Computed values

With r²SCAN + transition-state theory with a kT/h prefactor, we obtain for unsaturated Si bond on an Si atom bonded to one Ge, one O and one Si near the interface of HfO2/SiO2 on Si0.75Ge0.25(001) with the in-plane lattice constant of Si (0.6 Å into the Si0.75Ge0.25 from interface 1, the upper (001) face of Si0.75Ge0.25 against SiO2, total charge 0, reaction: Si-H + H2O → Si-OH + H2) (remark: one path at one site in one model; the products have a lower arrangement; not checked against measurements) a base-10 logarithm of the reverse rate constant (s⁻¹) including zero-point energy at 125 °C of -7.9 and a base-10 logarithm of the reverse rate constant (s⁻¹) including zero-point energy at 400 °C of 0.8. Calculations on three-coordinated Si defect (2 × N, 1 × O neighbors) near the interface of Si(001) with Si4O5N2 (4.1 Å into the amorphous Si4O5N2 from interface 1, total charge 0, reaction: Si-H + HF → Si-F + H2) with HSE06 + transition-state theory with a kT/h prefactor (remark: one path at one site in one model; an end point may not be fully relaxed; more than one step, with one saddle converged; the path dips below its end; the products have a lower arrangement; not checked against measurements) yield a base-10 logarithm of the reverse rate constant (s⁻¹) including zero-point energy at 125 °C of -11.3 and a base-10 logarithm of the reverse rate constant (s⁻¹) including zero-point energy at 400 °C of -1.2. With HSE06 + transition-state theory with a kT/h prefactor, we obtain for oxygen vacancy near the a-HfO2/a-Al2O3 interface (0.9 Å into the amorphous Al2O3 from interface 1, total charge 0, reaction: the O vacancy + H2 → 2 H on its cations) (remark: one path at one site in one model; the products have a lower arrangement; not checked against measurements) a base-10 logarithm of the reverse rate constant (s⁻¹) including zero-point energy at 125 °C of -2.3 and a base-10 logarithm of the reverse rate constant (s⁻¹) including zero-point energy at 400 °C of 4.1. Calculations on V_O near the a-Al2O3/bixbyite-In2O3(001) interface (0.0 Å into the bixbyite In2O3 from interface 1, total charge +1, reaction: H in the O vacancy → the vacancy + H on a nearby anion) with HSE06 + transition-state theory with a kT/h prefactor (remark: one path at one site in one model; the products have a lower arrangement; not checked against measurements) yield a base-10 logarithm of the reverse rate constant (s⁻¹) including zero-point energy at 125 °C of 0.0 and a base-10 logarithm of the reverse rate constant (s⁻¹) including zero-point energy at 400 °C of 5.5. Calculations on missing O atom near the interface of amorphous SiO2 with amorphous InGaZnO4, atomistic model 2 (6.4 Å into the amorphous InGaZnO4 from interface 2, total charge 0, reaction: the O vacancy + H2 → 2 H on its cations) with HISS + transition-state theory with a kT/h prefactor (remark: one path at one site in one model; an end point may not be fully relaxed; more than one step, with one saddle converged; not checked against measurements) yield a base-10 logarithm of the reverse rate constant (s⁻¹) including zero-point energy at 125 °C of -0.4 and a base-10 logarithm of the reverse rate constant (s⁻¹) including zero-point energy at 400 °C of 5.2. Calculations on a Ga dangling bond (backed by three N) near the interface of SiO2 on the polar faces of GaN (0.7 Å into the GaN from interface 1, the Ga face, (0001), of GaN against SiO2, total charge 0, reaction: among the atoms of Ga• + HF, a step that breaks Ga-O, Ga-F, Ga-O and O-H and forms Ga-F and H-H) with r²SCAN+rVV10 + transition-state theory with a kT/h prefactor (remark: one path at one site in one model; a more direct path may be much lower; may include a change elsewhere in the stack; more than one step, with one saddle converged; not checked against measurements) yield a base-10 logarithm of the reverse rate constant (s⁻¹) including zero-point energy at 125 °C of 3.9 and a base-10 logarithm of the reverse rate constant (s⁻¹) including zero-point energy at 400 °C of 7.8. With r²SCAN+rVV10 + transition-state theory with a kT/h prefactor, we obtain for three-coordinated Si defect (2 × N, 1 × O neighbors) near the interface of Si(001) with Si2N2O (3.4 Å into the amorphous Si2N2O from interface 2, total charge 0, reaction: Si• + NH3 → Si-NH2 + H) (remark: one path at one site in one model; the bonds that change differ from those named; the released atom ends up bonded, not free; not checked against measurements) a base-10 logarithm of the reverse rate constant (s⁻¹) including zero-point energy at 125 °C of -1.7 and a base-10 logarithm of the reverse rate constant (s⁻¹) including zero-point energy at 400 °C of 4.5. Calculations on a regular Si-O bond near the interface of SiO2 on the polar faces of 4H-SiC (0.1 Å into the amorphous SiO2 from interface 1, the Si face, (0001), of 4H-SiC against SiO2, total charge 0, reaction: Si-O + H2 → Si-H + H-O) with HSE06 + transition-state theory with a kT/h prefactor (remark: one path at one site in one model; not checked against measurements) yield a base-10 logarithm of the reverse rate constant (s⁻¹) including zero-point energy at 125 °C of 4.8 and a base-10 logarithm of the reverse rate constant (s⁻¹) including zero-point energy at 400 °C of 8.3.